An O atom (bonded to 3 Ga; 2.53 Å from the defect) at an O vacancy holding one H (charge +1; as H on metal; the missing O was bonded to 1 In, 1 Ga and 1 Zn; nearest metals Zn at 1.9 Å, Ga at 2.0 Å, In at 2.2 Å, Ga at 2.6 Å and Ga at 2.9 Å) in amorphous InGaZnO4 was studied in r2SCAN (remark: such values missed their lab check; a learned potential made the glass), where its quadrupole coupling C_Q of ¹⁷O equals 6.46 MHz and its field-gradient asymmetry η equals 0.10.